amorphous SiBON (34 at.% Si, 1.8 at.% B, 51.4 at.% O and 12.8 at.% N) by DFT-r2SCAN (remark: a learned potential made the glass) => ε_s 4.23